Ti₃SiC₂ in P6₃/mmc, No. 194, Mnᵢ migration / RPBE on r2SCAN geometries / magnetic moment of Mn in the lowest-energy state 1.08 Bohr magnetons
TiB₂ in P6/mmm, No. 191, Mn substituting for Ti (Mn_{Ti}) / optB86b-vdW on r2SCAN geometries / local magnetic moment on Mn 2.38 Bohr magnetons
Ir in Fm3̄m, No. 225, substitutional-interstitial Mn-C pair (Mn on the Ir site), 2.05 Å pair in a 108-site cell, 4 host atoms common to both first shells, C–Ir coordination number 5 / r2SCAN meta-GGA (remark: the functionals find different magnetic states) / local magnetic moment on Mn 3.45 Bohr magnetons / local magnetic moment on C 0.04 Bohr magnetons